KNa2VBr6 in R3 / r²SCAN+U+rVV10 / m_e* (DOS) 3.2 m_0 / N_C (300 K) 1.4e+20 cm^-3 / energy offset of the next same-spin conduction band 1.32 eV / opposite-spin CB edge relative to the overall CB minimum 1.26 eV / m_h 7.0 m_0 / m_dh* 8.2 m_0
Sr10Si6F in I-42m / r2SCAN meta-GGA / incompressibility 36 GPa
Y4GeSb2Te in P2/m / r²SCAN+rVV10 / calculated E_g (with SOC) 0.00 eV
ZrTaNb4 in C2/m / r2SCAN meta-GGA / Zr 4d electron count per atom (filled states) 3.1 / Zr 4d-band center vs. E_F (occupied states) -1.53 eV / Ta 5d electron count per atom (filled states) 3.9 / Ta 5d-band center vs. E_F (occupied states) -1.65 eV / Nb 4d electron count per atom (filled states) 4.3 / Nb 4d-band center vs. E_F (occupied states) -1.61 eV
C14H26Cu2N4O10 in P-1 / r²SCAN+rVV10 / stiffness matrix element C45 -4.7 GPa / stiffness matrix element C46 -3.4 GPa / stiffness matrix element C56 -0.7 GPa
PbSnBr4 in P2/m / r²SCAN+rVV10 / calculated lowest direct bandgap 2.42 eV / calculated E_g (with SOC) 1.96 eV
Pd3Zn3Al2 in P-62m / r2SCAN meta-GGA / ε″ (interband, 0.5 eV) 34 / ε″ (interband, 0.75 eV) 33 / ε″ (interband, 1 eV) 23 / ε″ (interband, 1.25 eV) 25 / ε″ (interband, 1.5 eV) 27 / ε″ (interband, 2 eV) 17
Ca2IrInC in P4/mmm / r2SCAN meta-GGA / reflectance at 450 nm 54 % / reflectance at 550 nm 53 % / reflectance at 633 nm 51 % / reflectance at 650 nm 51 %
CaCu9Cd2 in P4/mbm / r2SCAN meta-GGA / Cu 3d electron count per atom (filled states) 9.8 / Cu 3d-band center vs. E_F (occupied states) -3.05 eV / Cd 4d electron count per atom (filled states) 10 / Cd 4d-band center vs. E_F (occupied states) -9.28 eV
YPt2Al in Pnma / r2SCAN meta-GGA / lightness (L*) 78 / a* 1 / color parameter b* 2 / CIELAB chroma 2
AgMgSnSe4 in Imma / r²SCAN+rVV10 / Se 4p-band center vs. E_F (occupied states) -2.27 eV
C14H10Cl4 in P2_1 / r²SCAN+rVV10 / avg. Bader charge (C) 0.02 e / avg. Bader charge (H) 0.07 e / avg. Bader charge (Cl) -0.25 e
In2SnTe4 in P-42m / r²SCAN+rVV10 / valence-band separation E_v1 − E_v2 1.40 eV
Li4GdTcO6 in C2 / HSE06 hybrid DFT / calculated lowest direct bandgap 1.92 eV
inverse weberite ZnFeF5·2H2O / r²SCAN+U / avg. Bader charge (Zn) 1.53 e / avg. Bader charge (Fe) 2.16 e / avg. Bader charge (O) -1.23 e / avg. Bader charge (H) 0.65 e / avg. Bader charge (F) -0.76 e
BaRuZnGa2 in P4/mmm / r2SCAN meta-GGA / first-neighbor distance r(Ru–Ga) 2.40 Å / first-neighbor distance r(Ru–Zn) 2.47 Å / first-neighbor distance r(Ba–Zn) 3.40 Å